First-principles data

When BaSnTe (P-6m2, no. 187) is calculated with DFT (LDA) (remark: doubtful: it relaxed to a cell whose proportions differ from the given one's by over 8%), the DOS near EF (about ±0.2 eV) is 0.512 states/eV per atom and the average electron speed at the Fermi level is 6.471 10⁵ m/s.

When IrB (Cmcm) is calculated with DFT-PBEsol, the DOS near EF (about ±0.2 eV) is 0.197 states/eV per atom and the average electron speed at the Fermi level is 5.901 10⁵ m/s.

When La2Si3 (Imm2, no. 44) is calculated with DFT (LDA), the DOS near EF (about ±0.2 eV) is 0.347 states/eV per atom.

When CdScSe2 (P4/mmm, no. 123) is calculated with DFT-r2SCAN, the DOS near EF (about ±0.2 eV) is 0.502 states/eV per atom, the average electron speed at the Fermi level is 5.382 10⁵ m/s, the Drude ħω_p (rms average over x, y and z) is 4.410 eV, the ħω_p,ab is 4.737 eV, the intraband plasma energy for polarisation parallel to the c axis is 3.668 eV and the (ρλ)_avg over directions is 15.46 10⁻¹⁶ Ω m².

We ran LDA (VWN) on NiBi2 (C2/m, no. 12) (at a pressure of 1.5 GPa) and found that its DOS near EF (about ±0.2 eV) is 0.460 states/eV per atom.

When Mn4N (ε, Pm-3m) at ambient pressure is measured, the ordered moment is 3.85 μB (for Mn, 77 K, Mn I site, neutron diffraction). When antiperovskite Mn4N (Pm-3m) (at 6 GPa) is calculated with DFT-PBEsol, the DOS near EF (about ±0.2 eV) is 0.926 states/eV per atom, the spin polarisation in the vicinity of the Fermi level is 60.56 % and the highest spin moment of any atom is 2.958 μB.

We ran DFT (LDA) on MoNi (Pmma, no. 51) and found that its DOS near EF (about ±0.2 eV) is 0.892 states/eV per atom and its average electron speed at the Fermi level is 3.272 10⁵ m/s.

We ran DFT-HSE06 on TiNbWAl (P4mm, no. 99) and found that its DOS near EF (about ±0.2 eV) is 0.388 states/eV per atom and its average electron speed at the Fermi level is 3.026 10⁵ m/s.

We ran DFT-PBEsol on Au2Cu (P4/nmm, no. 129) and found that its DOS near EF (about ±0.2 eV) is 0.293 states/eV per atom.

We ran DFT (LDA) on Ca2LaAlN (P4/mmm, no. 123) (keeping the Ca2LaInN lattice) and found that its DOS near EF (about ±0.2 eV) is 0.987 states/eV per atom.

We ran DFT-PBEsol on MgLaPdSi2 (I-4m2, no. 119) and found that its DOS near EF (about ±0.2 eV) is 0.250 states/eV per atom, its GH is 65.14 GPa, its Hill-averaged Young's modulus is 161.3 GPa, its elastic stiffness coefficient c11 is 166.5 GPa, its elastic stiffness coefficient c12 is 69.02 GPa and its elastic stiffness coefficient c13 is 68.09 GPa.

We ran DFT (LDA) on SbTe5 (P2/m, no. 10) (under biaxial strain of +2% in the (001) plane) and found that its DOS near EF (about ±0.2 eV) is 0.558 states/eV per atom and its mean biaxial stress (tension positive) is 0.754 GPa.

We ran DFT-r2SCAN on La2AgSi (Fm-3m, no. 225) and found that its DOS near EF (about ±0.2 eV) is 0.927 states/eV per atom, its average electron speed at the Fermi level is 2.525 10⁵ m/s, its Drude ħω_p (rms average over x, y and z) is 2.889 eV and its (ρλ)_avg over directions is 21.20 10⁻¹⁶ Ω m².

When titanium diselenide (P63mc, no. 186) (under biaxial strain of -0.8% in the (0001) plane) is calculated with r2SCAN+D3(BJ), the DOS near EF (about ±0.2 eV) is 0.278 states/eV per atom, the strain energy per atom is 1.339 meV/atom and the mean biaxial stress (tension positive) is -1.222 GPa.

We ran DFT-r2SCAN on Na3HgF6 (R3, no. 146) (at a pressure of 8 GPa) (remark: doubtful: the average over energy may be far from the value at the Fermi level itself, and can even change the other way) and found that its DOS near EF (about ±0.2 eV) is 0.970 states/eV per atom.

We ran HISS on Ti3TaRu4 (P4/mmm, no. 123) and found that its DOS near EF (about ±0.2 eV) is 0.193 states/eV per atom.